DFT results

Calculations on InGaAl2O6 (#146) with r²SCAN (remark: doubtful: it includes the strain energy of another functional's geometry) yield an energy of mixing from GaAlO3 and InAlO3 in the R3c structure of 14.63 meV/atom.